Crystal  Case  Theory  Remark  Result
amorphous InGaZnO4 of low density (5.53 g/cm³)  Zn atom (neighbours O at 1.94, 1.99, 2.04 and 2.35 Å; nearest metal Ga at 2.96 Å; 6.34 Å from the defect) at an O vacancy holding one H (charge 0; as H on metal; the missing O was bonded to 1 In, 2 Ga and 1 Zn; nearest metals Ga at 1.8 Å, In at 2.5 Å, Ga at 2.6 Å, Zn at 2.6 Å and Zn at 3.3 Å)  HSE06 on r²SCAN geometries  not checked against measurements; a learned potential made the glass; it may ionize in a larger cell; the isotropic part lacks core polarization; this form is never the stable one in HSE06  a_iso(⁶⁷Zn) 13.7 MHz; smallest-magnitude principal component of the zinc-67 hyperfine interaction 13.5 MHz; intermediate-magnitude principal value of the ⁶⁷Zn hyperfine tensor 13.6 MHz; principal ⁶⁷Zn HFCC (largest in magnitude) 14.1 MHz
interstitial O in amorphous In-Ga-Zn oxide (In:Ga:Zn = 5:1:6)  at a site where it rests at charge 0 as a peroxide ion, with O bonded to Zn at 2.15 Å, In at 2.26 Å, Zn at 2.45 Å, and O bonded to Zn at 2.01 Å, In at 2.23 Å, Ga at 2.32 Å  HSE06 (relaxed in HSE06)  a learned potential made the glass; not checked against measurements, and a related check on crystals missed; the RPA puts such levels lower in energy; one site in one model  transition level ε(0/2-) measured down from the CBM 0.45 eV